Computed values

Crystal; Case; Functional; Remark; Result
NH2/NH-terminated β-Si3N4(0001) (6.0 NH2/nm², 6.0 NH/nm²); "etch step (*N)SiF3 + H2(g) → *NH + SiHF3(g) (H2 breaking the last Si-N back bond; once the site has reacted with 2 HF; the site also has a dative bond), 1.50 nm² supercell"; transition-state theory on HSE06-D3(BJ)//r2SCAN+rVV10 with a ωB97M-V cluster correction; "r2SCAN+rVV10 missed its lab check on barriers; the reference surface relaxed to a lower form"; "log₁₀ of the barrier-crossing rate (s⁻¹ per free site) from the gas phase at 25 °C and 1 Torr -31.3; log₁₀ of the barrier-crossing rate (s⁻¹ per free site) from the gas phase at 250 °C and 1 Torr -16.4; log₁₀ of the barrier-crossing rate (s⁻¹ per free site) from the gas phase at 600 °C and 1 Torr -8.5"
α-cristobalite SiO2(101) with single silanols (one OH per surface Si) at 4.9 per nm²; "reaction O-WCl4* + H2O → O-WCl3(OH)* + HCl (co-reactant's ligand exchange; following O-H* + WCl5 → O-WCl4* + HCl; the grafted W is bonded to one O and one OH of the surface), surface cell area 1.63 nm²"; transition-state theory on HSE06-D3(BJ)//r2SCAN+rVV10; "r2SCAN+rVV10 missed its lab check on barriers; the products lie above the transition state; the saddle may be that of another motion"; "log10 r (r in s⁻¹ per free site), from the gas phase at 1 Torr and 400 °C 4.2; log k (base 10, s⁻¹) referenced to the adsorbed state, T = 100 °C -0.9; log k (base 10, s⁻¹) referenced to the adsorbed state, T = 200 °C 2.1; log k (base 10, s⁻¹) referenced to the adsorbed state, T = 300 °C 4.0; log k (base 10, s⁻¹) referenced to the adsorbed state, T = 400 °C 5.4"
H-terminated Si(111) with one H per top-layer Si atom; "etch step (*Si)Si(OH)3 + HF(g) → *SiH + SiF(OH)3(g) (HF breaking the last Si-Si back bond; once the site has reacted with 2 H2O), surface unit cell of 1.15 nm²"; transition-state theory on ωB97M-V//r2SCAN+rVV10 with a CCSD(T) cluster correction; r2SCAN+rVV10 missed its lab check on barriers; "log10 r (r in s⁻¹ per free site) from the gas phase at 1 Torr, 25 °C -21.1; log10 r (r in s⁻¹ per free site) from the gas phase at 1 Torr, 250 °C -11.1; log10 r (r in s⁻¹ per free site) from the gas phase at 1 Torr, 600 °C -5.6; common logarithm of the elementary-step rate constant in s⁻¹ at 25 °C, referenced to the adsorbed state -18.1; common logarithm of the elementary-step rate constant in s⁻¹ at 250 °C, referenced to the adsorbed state -5.1; common logarithm of the elementary-step rate constant in s⁻¹ at 600 °C, referenced to the adsorbed state 1.8"
(OH + H)/Si0.5Ge0.5(100) (one Si–OH and one Ge–H per dimer, alternate sides of the row); etch step (*Ge)(*GeH)(*Si)Si(OH) + H2O(g) → (*GeH)(*Si)Si(OH)2 + *GeH (H2O breaking the Si-Ge back bond), attack on the 2.39 Å bond of Si, initial distances to O, Si, Ge and Ge of 1.66, 2.36, 2.39 and 2.47 Å respectively, 1.22 nm² slab cell; transition-state theory on r2SCAN+rVV10; "this method missed its lab check on barriers; one random arrangement of the alloy"; "log₁₀ of the barrier-crossing rate (s⁻¹ per free site) from the gas phase at 25 °C and 1 Torr -13.4; log₁₀ of the barrier-crossing rate (s⁻¹ per free site) from the gas phase at 250 °C and 1 Torr -7.1; log₁₀ of the barrier-crossing rate (s⁻¹ per free site) from the gas phase at 600 °C and 1 Torr -3.7; decadic logarithm of the barrier-crossing rate constant in s⁻¹ from the adsorbed state at 25 °C -13.2; decadic logarithm of the barrier-crossing rate constant in s⁻¹ from the adsorbed state at 250 °C -2.5; decadic logarithm of the barrier-crossing rate constant in s⁻¹ from the adsorbed state at 600 °C 3.3"
ZrF4 (β polymorph), (100) surface; ligand transfer F* + SiHCl(CH3)2 → Cl* + SiHF(CH3)2, which hands Cl to a top Zr atom (originally bonded to 6 F), surface unit cell of 1.54 nm²; transition-state theory on RPBE//r2SCAN+rVV10; r2SCAN+rVV10 missed its lab check on barriers; "log10 r (r in s⁻¹ per free site) from the gas phase at 1 Torr, 150 °C -14.2; log10 r (r in s⁻¹ per free site) from the gas phase at 1 Torr, 250 °C -11.5; log10 r (r in s⁻¹ per free site) from the gas phase at 1 Torr, 350 °C -9.7"
Ge(110) surface with each topmost Ge atom bonded to one H atom; etch step (*Ge)(*GeH)2GeH + HF(g) → (*GeH)2GeHF + *GeH (HF breaking the Ge-Ge back bond), 1.36 nm² supercell; transition-state theory on RPBE//r2SCAN+rVV10; r2SCAN+rVV10 missed its lab check on barriers; "log₁₀ of the barrier-crossing rate (s⁻¹ per free site) from the gas phase at 25 °C and 1 Torr -26.5; log₁₀ of the barrier-crossing rate (s⁻¹ per free site) from the gas phase at 250 °C and 1 Torr -13.7; log₁₀ of the barrier-crossing rate (s⁻¹ per free site) from the gas phase at 600 °C and 1 Torr -6.9"
hydroxylated rutile SnO2(110) with 4.7 terminal OH and 4.7 μ-OH per nm²; reaction O-H* + InCl3 → O-InCl2* + HCl (first ligand exchange), surface cell area 1.29 nm²; transition-state theory on rev-vdW-DF2//r2SCAN+rVV10; "r2SCAN+rVV10 missed its lab check on barriers; other bonds change too; sensitive to the slab's thickness; the products lie above the transition state"; "log10 r (r in s⁻¹ per free site), from the gas phase at 1 Torr and 300 °C 4.5; log10 r (r in s⁻¹ per free site), from the gas phase at 1 Torr and 400 °C 3.9; log k (base 10, s⁻¹) referenced to the adsorbed state, T = 100 °C 1.4; log k (base 10, s⁻¹) referenced to the adsorbed state, T = 200 °C 3.8; log k (base 10, s⁻¹) referenced to the adsorbed state, T = 300 °C 5.3; log k (base 10, s⁻¹) referenced to the adsorbed state, T = 400 °C 6.4"
clean Si(001) 2×1; "reaction SiH4(g) → SiH3* + H* (dissociative adsorption; SiH3 goes to the C atom and H to the Si atom) at the two atoms of one dimer (bare Si and bare C), surface cell area 2.36 nm²"; transition-state theory on r2SCAN+rVV10; this method missed its lab check on barriers; "log10 r (r in s⁻¹ per free site), from the gas phase at 1 Torr and 400 °C 3.8; log10 r (r in s⁻¹ per free site), from the gas phase at 1 Torr and 600 °C 3.6; log10 r (r in s⁻¹ per free site), from the gas phase at 1 Torr and 800 °C 3.5; log10 r (r in s⁻¹ per free site), from the gas phase at 1 Torr and 1000 °C 3.4; log k (base 10, s⁻¹) referenced to the adsorbed state, T = 400 °C 11.0; log k (base 10, s⁻¹) referenced to the adsorbed state, T = 600 °C 11.2"
bare a-InGaZnO4 slab; etch step CH3F(g) → CH3 (on 1 O) + F (on 1 In and 1 Zn) (CH3F breaking its C-F bond), surface unit cell of 1.16 nm²; transition-state theory on HSE06-D3(BJ)//r2SCAN+rVV10; "not checked against measurements; one patch of a glass that a learned potential made"; "log10 r (r in s⁻¹ per free site) from the gas phase at 1 Torr, 250 °C -10.7; log10 r (r in s⁻¹ per free site) from the gas phase at 1 Torr, 600 °C -5.5; common logarithm of the elementary-step rate constant in s⁻¹ at 25 °C, referenced to the adsorbed state -21.5; common logarithm of the elementary-step rate constant in s⁻¹ at 250 °C, referenced to the adsorbed state -7.2; common logarithm of the elementary-step rate constant in s⁻¹ at 600 °C, referenced to the adsorbed state 0.5"
clean (-111) facet of m-ZrO2; ligand transfer O* + SO2Cl2 → O-SO2Cl* + Cl*, which hands Cl to a top Zr atom (originally bonded to 6 O), surface unit cell of 1.33 nm²; transition-state theory on rev-vdW-DF2//r2SCAN+rVV10; not checked against measurements; "log10 r (r in s⁻¹ per free site) from the gas phase at 1 Torr, 150 °C 2.5; log10 r (r in s⁻¹ per free site) from the gas phase at 1 Torr, 250 °C 2.1; log10 r (r in s⁻¹ per free site) from the gas phase at 1 Torr, 350 °C 1.9; common logarithm of the elementary-step rate constant in s⁻¹ at 150 °C, referenced to the adsorbed state 6.6; common logarithm of the elementary-step rate constant in s⁻¹ at 250 °C, referenced to the adsorbed state 7.7; common logarithm of the elementary-step rate constant in s⁻¹ at 350 °C, referenced to the adsorbed state 8.5"
bare monoclinic HfO2(-111); etch step CH2F2(g) → CH2F (on 1 Hf and 1 O) + F (on 1 Hf) (CH2F2 breaking its C-F bond), 1.31 nm² cell; transition-state theory on r2SCAN+rVV10; not checked against measurements; "log10 r (r in s⁻¹ per free site) from the gas phase at 1 Torr, 250 °C -3.1; log10 r (r in s⁻¹ per free site) from the gas phase at 1 Torr, 600 °C -1.1; common logarithm of the elementary-step rate constant in s⁻¹ at 25 °C, referenced to the adsorbed state -8.4; common logarithm of the elementary-step rate constant in s⁻¹ at 250 °C, referenced to the adsorbed state 0.8; common logarithm of the elementary-step rate constant in s⁻¹ at 600 °C, referenced to the adsorbed state 5.7"